PBEsol at r2SCAN's lattice run on 4H-carborundum, B substitutional on Si paired with a C vacancy defect, 4H, q = 0, Cs symmetry finished: average B–C bond length over 3 bonds to the defect B = 1.632 Å